harmonic transition-state theory on RPBE//rev-vdW-DF2 gives the surface reaction Ta(NH2)I(ads) + H(ads) → Ta(NH2)(ads) + HI(ads) on N-terminated ε-TaN(10-11) (remark: only an estimate, as no saddle converged) a 200 °C forward rate constant per site at unit coverages, log10(k/s⁻¹) of -15.1, a 300 °C forward rate constant per site at unit coverages, log10(k/s⁻¹) of -10.0, a 400 °C forward rate constant per site at unit coverages, log10(k/s⁻¹) of -6.4 and a log10 of the reverse rate constant in s⁻¹ at 300 °C, per site at unit coverages of 13.1.
harmonic transition-state theory on r2SCAN+rVV10//rev-vdW-DF2 predicts that the surface reaction WOCl4_ads + H_ads → WOCl3_ads + HCl_ads on Si-terminated tetragonal WSi2(112) (remark: the same calculation in rev-vdW-DF2 missed its lab check on barriers; the saddle is only one stage's, and another may be higher; a lower path, on which other bonds change too, may exist; the barrier may be far too high, as the path may not begin at the reactant's lowest pose; DFT didn't follow the whole path) has a 200 °C forward rate constant per site at unit coverages, log10(k/s⁻¹) of -9.4, a 300 °C forward rate constant per site at unit coverages, log10(k/s⁻¹) of -5.5 and a 400 °C forward rate constant per site at unit coverages, log10(k/s⁻¹) of -2.7.
harmonic transition-state theory on r2SCAN+rVV10//rev-vdW-DF2 predicts that Rh(CH2CHCH2)(CO)* → Rh(CH2CHCH2)* + CO* on Al/Rh-terminated RhAl(110) (remark: the same calculation in rev-vdW-DF2 missed its lab check on barriers) has a log₁₀ of the forward rate constant kf (s⁻¹) at 200 °C of 6.1, a log₁₀ of the forward rate constant kf (s⁻¹) at 300 °C of 7.2, a log₁₀ of the forward rate constant kf (s⁻¹) at 400 °C of 8.0 and a log10 of the reverse rate constant in s⁻¹ at 300 °C, per site at unit coverages of 9.8.
harmonic transition-state theory on optB88-vdW//rev-vdW-DF2 gives *MoO2(NH3)Br2 → *MoO2Br2 + *NH3 on β-Mo2N(001) (Mo/N-terminated) (remark: the same calculation in rev-vdW-DF2 missed its lab check on barriers) a log₁₀ of the forward rate constant kf (s⁻¹) at 200 °C of 5.2, a log₁₀ of the forward rate constant kf (s⁻¹) at 300 °C of 6.7 and a log₁₀ of the forward rate constant kf (s⁻¹) at 400 °C of 7.8.
harmonic transition-state theory on r2SCAN+rVV10//rev-vdW-DF2 predicts that hydrogen abstraction from NH3* by hfac* yielding NH2* and Hhfac* on the (111) face of copper (Hhfac: hexafluoroacetylacetone (enol), hfac: hexafluoroacetylacetonate) (remark: the same calculation in rev-vdW-DF2 missed its lab check on barriers; a lower minimum lies just before the saddle) has a 200 °C forward rate constant per site at unit coverages, log10(k/s⁻¹) of 1.9, a 300 °C forward rate constant per site at unit coverages, log10(k/s⁻¹) of 3.6 and a 400 °C forward rate constant per site at unit coverages, log10(k/s⁻¹) of 4.8.
harmonic transition-state theory on r2SCAN+rVV10//rev-vdW-DF2 gives Cl atom transfer from adsorbed Nb(CH3)3Cl2 to the Si-terminated NbSi2(10-12) surface, leaving Nb(CH3)3Cl* (remark: the same calculation in rev-vdW-DF2 missed its lab check on barriers; the barrier may be too low, as DFT didn't follow the whole path) a log₁₀ of the forward rate constant kf (s⁻¹) at 200 °C of 10.9, a log₁₀ of the forward rate constant kf (s⁻¹) at 300 °C of 11.3, a log₁₀ of the forward rate constant kf (s⁻¹) at 400 °C of 11.7, a log10 of the reverse rate constant in s⁻¹ at 300 °C, per site at unit coverages of 2.9 and a log10 of the reactive sticking coefficient at 300 °C of 0.0.
harmonic transition-state theory on RPBE//rev-vdW-DF2 predicts that the reaction CH2NC(CH3)NCH2* → CH2NC(CH3)NCH* + H* on Ni-terminated δ-Ni2Si(100) (axes b < a < c) has a log₁₀ of the forward rate constant kf (s⁻¹) at 200 °C of 4.0, a log₁₀ of the forward rate constant kf (s⁻¹) at 300 °C of 5.6, a log₁₀ of the forward rate constant kf (s⁻¹) at 400 °C of 6.8 and a log10 of the reverse rate constant in s⁻¹ at 300 °C, per site at unit coverages of 7.3.
harmonic transition-state theory on rev-vdW-DF2 predicts that the surface reaction SiH4_ads → SiH3_ads + H_ads on Mo(110) with 8.0 × 10¹⁴ cm⁻² of preadsorbed O (1.12 nm² surface supercell) (remark: this method missed its lab check on clean surfaces' barriers; the layer rearranges into a higher form than its reference, and a lower one may exist; an adsorbed state may be short-lived; it may split as it lands) has a log₁₀ of the forward rate constant kf (s⁻¹) at 200 °C of 10.8, a log₁₀ of the forward rate constant kf (s⁻¹) at 300 °C of 11.2 and a log₁₀ of the forward rate constant kf (s⁻¹) at 400 °C of 11.5.
harmonic transition-state theory on rev-vdW-DF2 predicts that Ru(0001): cyclo[C(C)CHCHC(CC)CHCH]* → cyclo[C(C)CCHC(CC)CHCH]* + H* (remark: this method missed its lab check on barriers) has a log₁₀ of the forward rate constant kf (s⁻¹) at 200 °C of 4.7, a log₁₀ of the forward rate constant kf (s⁻¹) at 300 °C of 6.3, a log₁₀ of the forward rate constant kf (s⁻¹) at 400 °C of 7.4 and a log10 of the reverse rate constant in s⁻¹ at 300 °C, per site at unit coverages of 8.1.
harmonic transition-state theory on RPBE//rev-vdW-DF2 gives CH3I* dissociation to CH3* + I* over Si-terminated TiSi(210) (lattice constants b < c < a) a log₁₀ of the forward rate constant kf (s⁻¹) at 200 °C of 2.6, a log₁₀ of the forward rate constant kf (s⁻¹) at 300 °C of 4.3, a log₁₀ of the forward rate constant kf (s⁻¹) at 400 °C of 5.5, a log10 of the reverse rate constant in s⁻¹ at 300 °C, per site at unit coverages of 0.5 and a log10 of the reactive sticking coefficient at 300 °C of -8.6.
harmonic transition-state theory on rev-vdW-DF2 predicts that the dissociation of adsorbed CH2CH2OH into adsorbed CH2CHOH and H on Ni(111) (remark: this method missed its lab check on barriers) has a log₁₀ of the forward rate constant kf (s⁻¹) at 200 °C of 10.4, a log₁₀ of the forward rate constant kf (s⁻¹) at 300 °C of 10.8, a log₁₀ of the forward rate constant kf (s⁻¹) at 400 °C of 11.1 and a log10 of the reverse rate constant in s⁻¹ at 300 °C, per site at unit coverages of 6.3.
harmonic transition-state theory on rev-vdW-DF2 gives CH2C* → CHC* + H* on Hf/N-terminated HfN(100) (remark: this method missed its lab check on barriers; the program warned about an electronic state) a log₁₀ of the forward rate constant kf (s⁻¹) at 200 °C of 10.4, a log₁₀ of the forward rate constant kf (s⁻¹) at 300 °C of 11.0, a log₁₀ of the forward rate constant kf (s⁻¹) at 400 °C of 11.3 and a log10 of the reverse rate constant in s⁻¹ at 300 °C, per site at unit coverages of 7.2.
harmonic transition-state theory on RPBE//rev-vdW-DF2 predicts that the reaction AlH2(N(CH3)2)* → AlH(N(CH3)2)* + H* on Al/Ni-terminated NiAl(110) has a log₁₀ of the forward rate constant kf (s⁻¹) at 200 °C of 12.6, a log₁₀ of the forward rate constant kf (s⁻¹) at 300 °C of 12.8, a log₁₀ of the forward rate constant kf (s⁻¹) at 400 °C of 12.9, a log10 of the reverse rate constant in s⁻¹ at 300 °C, per site at unit coverages of 11.7 and a log10 of the reactive sticking coefficient at 300 °C of 0.0.
harmonic transition-state theory on optB88-vdW//rev-vdW-DF2 gives the reaction CH3CH2CHC* → CH3CHCHC* + H* on Si-terminated CoSi2(111) (remark: the same calculation in rev-vdW-DF2 missed its lab check on barriers) a log₁₀ of the forward rate constant kf (s⁻¹) at 200 °C of 3.1, a log₁₀ of the forward rate constant kf (s⁻¹) at 300 °C of 4.8, a log₁₀ of the forward rate constant kf (s⁻¹) at 400 °C of 5.9 and a log10 of the reverse rate constant in s⁻¹ at 300 °C, per site at unit coverages of 5.6.
harmonic transition-state theory on rev-vdW-DF2 predicts that the reaction BCl* → B* + Cl* on Ir(111) (remark: this method missed its lab check on barriers) has a log₁₀ of the forward rate constant kf (s⁻¹) at 200 °C of -1.1, a log₁₀ of the forward rate constant kf (s⁻¹) at 300 °C of 1.3, a log₁₀ of the forward rate constant kf (s⁻¹) at 400 °C of 2.9 and a log10 of the reverse rate constant in s⁻¹ at 300 °C, per site at unit coverages of 7.2.
harmonic transition-state theory on optB88-vdW//rev-vdW-DF2 gives the reaction Mo(cyclo[CCHCHCHCHCH])(C6H6)* → Mo(C6H6)* + cyclo[CCHCHCHCHCH]* on Si-terminated tetragonal MoSi2(112) (remark: the same calculation in rev-vdW-DF2 missed its lab check on barriers; the path may rise further; only an estimate, as no saddle converged) a log₁₀ of the forward rate constant kf (s⁻¹) at 200 °C of 5.6, a log₁₀ of the forward rate constant kf (s⁻¹) at 300 °C of 6.9, a log₁₀ of the forward rate constant kf (s⁻¹) at 400 °C of 7.7 and a log10 of the reverse rate constant in s⁻¹ at 300 °C, per site at unit coverages of -4.6.
harmonic transition-state theory on rev-vdW-DF2 gives the dissociation of adsorbed CoF into adsorbed Co and adsorbed F on Co/Si-terminated CoSi(100) (remark: this method missed its lab check on barriers; the saddle has no imaginary mode on a rigid slab) a log₁₀ of the forward rate constant kf (s⁻¹) at 200 °C of 8.0, a log₁₀ of the forward rate constant kf (s⁻¹) at 300 °C of 8.8, a log₁₀ of the forward rate constant kf (s⁻¹) at 400 °C of 9.5 and a log10 of the reverse rate constant in s⁻¹ at 300 °C, per site at unit coverages of 8.5.
harmonic transition-state theory on rev-vdW-DF2 gives the dissociation of adsorbed CH3CH2OH into adsorbed CH3CHOH and H on Rh(111) (remark: this method missed its lab check on barriers) a log₁₀ of the forward rate constant kf (s⁻¹) at 200 °C of 7.4, a log₁₀ of the forward rate constant kf (s⁻¹) at 300 °C of 8.4, a log₁₀ of the forward rate constant kf (s⁻¹) at 400 °C of 9.1, a log10 of the reverse rate constant in s⁻¹ at 300 °C, per site at unit coverages of 7.0 and a log10 of the reactive sticking coefficient at 300 °C of -1.7.
harmonic transition-state theory on rev-vdW-DF2 predicts that the reaction C6H6* → cyclo[CCHCHCHCHCH]* + H* on Si-terminated Mo3Si(110) (remark: this method missed its lab check on barriers) has a log₁₀ of the forward rate constant kf (s⁻¹) at 200 °C of 3.0, a log₁₀ of the forward rate constant kf (s⁻¹) at 300 °C of 4.6, a log₁₀ of the forward rate constant kf (s⁻¹) at 400 °C of 5.7, a log10 of the reverse rate constant in s⁻¹ at 300 °C, per site at unit coverages of 6.7 and a log10 of the reactive sticking coefficient at 300 °C of -6.4.
harmonic transition-state theory on optB88-vdW//rev-vdW-DF2 predicts that CCCHCC(ads) → CHCC(ads) + C2(ads) on Al-terminated theta-CuAl2(001) (remark: the same calculation in rev-vdW-DF2 missed its lab check on barriers) has a log₁₀ of the forward rate constant kf (s⁻¹) at 200 °C of 5.5, a log₁₀ of the forward rate constant kf (s⁻¹) at 300 °C of 6.6 and a log₁₀ of the forward rate constant kf (s⁻¹) at 400 °C of 7.4.
harmonic transition-state theory on rev-vdW-DF2 predicts that the elementary step SiF* → F* + Si* on the (111) surface of NiSi terminated by both Ni and Si (remark: this method missed its lab check on barriers; the surface itself rearranges; only an estimate, as no saddle converged) has a log₁₀ of the forward rate constant kf (s⁻¹) at 200 °C of 3.8, a log₁₀ of the forward rate constant kf (s⁻¹) at 300 °C of 5.4, a log₁₀ of the forward rate constant kf (s⁻¹) at 400 °C of 6.4 and a log10 of the reverse rate constant in s⁻¹ at 300 °C, per site at unit coverages of 1.8.
harmonic transition-state theory on r2SCAN+rVV10//rev-vdW-DF2 gives H atom transfer from adsorbed AlHI to the Al-terminated Al3Ti(110) surface, leaving AlI* (remark: the same calculation in rev-vdW-DF2 missed its lab check on barriers) a log₁₀ of the forward rate constant kf (s⁻¹) at 200 °C of 9.3, a log₁₀ of the forward rate constant kf (s⁻¹) at 300 °C of 10.1, a log₁₀ of the forward rate constant kf (s⁻¹) at 400 °C of 10.6 and a log10 of the reverse rate constant in s⁻¹ at 300 °C, per site at unit coverages of 10.4.
harmonic transition-state theory on r2SCAN+rVV10//rev-vdW-DF2 predicts that the reaction Ti(N(CH3)2)* + H* → Ti* + HN(CH3)2* on Si/Ti-terminated C54-TiSi2(131) (axes a < b < c) (remark: the same calculation in rev-vdW-DF2 missed its lab check on barriers) has a 200 °C forward rate constant per site at unit coverages, log10(k/s⁻¹) of -0.6, a 300 °C forward rate constant per site at unit coverages, log10(k/s⁻¹) of 1.8, a 400 °C forward rate constant per site at unit coverages, log10(k/s⁻¹) of 3.4 and a log10 of the reverse rate constant in s⁻¹ at 300 °C, per site at unit coverages of 6.3.
harmonic transition-state theory on RPBE//rev-vdW-DF2 gives Al(CH3)2Cl* → Al(CH3)Cl* + CH3* on Al/Sc-terminated Al3Sc(111) a log₁₀ of the forward rate constant kf (s⁻¹) at 200 °C of 6.2, a log₁₀ of the forward rate constant kf (s⁻¹) at 300 °C of 7.2, a log₁₀ of the forward rate constant kf (s⁻¹) at 400 °C of 8.0, a log10 of the reverse rate constant in s⁻¹ at 300 °C, per site at unit coverages of 7.0 and a log10 of the reactive sticking coefficient at 300 °C of -5.5.
harmonic transition-state theory on r2SCAN+rVV10//rev-vdW-DF2 predicts that the reaction NH3* + Br* → NH2* + HBr* on Al-terminated γ-TiAl(110) (remark: the same calculation in rev-vdW-DF2 missed its lab check on barriers; a lower minimum lies just before the saddle; the slab's lower magnetic state isn't used) has a 200 °C forward rate constant per site at unit coverages, log10(k/s⁻¹) of -3.6, a 300 °C forward rate constant per site at unit coverages, log10(k/s⁻¹) of -0.9 and a 400 °C forward rate constant per site at unit coverages, log10(k/s⁻¹) of 1.1.
harmonic transition-state theory on RPBE//rev-vdW-DF2 gives the reaction Ti(CH3CH(CH3)O)3(NH)* → Ti(CH3CH(CH3)O)3N* + H* on N/Ti-terminated TiN(100) a log₁₀ of the forward rate constant kf (s⁻¹) at 200 °C of -1.7, a log₁₀ of the forward rate constant kf (s⁻¹) at 300 °C of 0.8, a log₁₀ of the forward rate constant kf (s⁻¹) at 400 °C of 2.6 and a log10 of the reverse rate constant in s⁻¹ at 300 °C, per site at unit coverages of 6.9.
harmonic transition-state theory on rev-vdW-DF2 gives the reaction star-C4* → CCC* + C* on Si-terminated MnP-type RhSi(011) (axes b < a < c) (star-C4: three bare carbon atoms around a fourth) (remark: this method missed its lab check on barriers) a log₁₀ of the forward rate constant kf (s⁻¹) at 200 °C of 3.1, a log₁₀ of the forward rate constant kf (s⁻¹) at 300 °C of 4.9, a log₁₀ of the forward rate constant kf (s⁻¹) at 400 °C of 6.2 and a log10 of the reverse rate constant in s⁻¹ at 300 °C, per site at unit coverages of 1.7.
harmonic transition-state theory on optB88-vdW//rev-vdW-DF2 predicts that the reaction Co(EtCp)2* → Co(cyclo[C(CHCH3)CHCHCHCH])(EtCp)* + H* on Al/Co-terminated CoAl(110) precovered with 1.9 CH3CH(CH2)CH3 per nm² (1.6 nm² surface supercell) (remark: the same calculation in rev-vdW-DF2 missed its lab check on clean surfaces' barriers; the program warned about an electronic state; may be too fast, as any rise to the separated fragments isn't counted) has a log₁₀ of the forward rate constant kf (s⁻¹) at 200 °C of 4.9, a log₁₀ of the forward rate constant kf (s⁻¹) at 300 °C of 6.4 and a log₁₀ of the forward rate constant kf (s⁻¹) at 400 °C of 7.4.
harmonic transition-state theory on r2SCAN+rVV10//rev-vdW-DF2 gives I atom transfer from adsorbed Al(CH3)3I to the Al-terminated Al3Ta(110) surface, leaving Al(CH3)3* (remark: the same calculation in rev-vdW-DF2 missed its lab check on barriers; only an estimate, as no saddle converged) a log₁₀ of the forward rate constant kf (s⁻¹) at 200 °C of 10.9, a log₁₀ of the forward rate constant kf (s⁻¹) at 300 °C of 11.4, a log₁₀ of the forward rate constant kf (s⁻¹) at 400 °C of 11.7 and a log10 of the reverse rate constant in s⁻¹ at 300 °C, per site at unit coverages of 6.6.
harmonic transition-state theory on RPBE//rev-vdW-DF2 gives the SiCl3CH2CHCH2* → SiCl2CH2CHCH2* + Cl* step on the Si-terminated IrSi(011) slab (axes b < a < c) a log₁₀ of the forward rate constant kf (s⁻¹) at 200 °C of -1.5, a log₁₀ of the forward rate constant kf (s⁻¹) at 300 °C of 0.9, a log₁₀ of the forward rate constant kf (s⁻¹) at 400 °C of 2.6, a log10 of the reverse rate constant in s⁻¹ at 300 °C, per site at unit coverages of -9.9 and a log10 of the reactive sticking coefficient at 300 °C of -18.0.
harmonic transition-state theory on optB88-vdW//rev-vdW-DF2 gives aluminum–ligand bond scission Al(CH3CH(CH2)CH3)Cl2* → AlCl2* + CH3CH(CH2)CH3* on Al/Ir-terminated IrAl(110) (remark: the same calculation in rev-vdW-DF2 missed its lab check on barriers; an earlier saddle may be higher) a log₁₀ of the forward rate constant kf (s⁻¹) at 200 °C of 11.0, a log₁₀ of the forward rate constant kf (s⁻¹) at 300 °C of 11.2, a log₁₀ of the forward rate constant kf (s⁻¹) at 400 °C of 11.4, a log10 of the reverse rate constant in s⁻¹ at 300 °C, per site at unit coverages of 9.6 and a log10 of the reactive sticking coefficient at 300 °C of 0.0.
harmonic transition-state theory on RPBE//rev-vdW-DF2 gives O atom transfer from adsorbed MoO2Cl2 to the Si-terminated Mo5Si3(110) surface, leaving MoOCl2* (remark: the saddle has no imaginary mode on a rigid slab; the barrier may be too low, as DFT didn't follow the whole path; it probably has a faster way to split) a log₁₀ of the forward rate constant kf (s⁻¹) at 200 °C of 12.9, a log₁₀ of the forward rate constant kf (s⁻¹) at 300 °C of 12.9, a log₁₀ of the forward rate constant kf (s⁻¹) at 400 °C of 12.9, a log10 of the reverse rate constant in s⁻¹ at 300 °C, per site at unit coverages of 4.1 and a log10 of the reactive sticking coefficient at 300 °C of -0.7.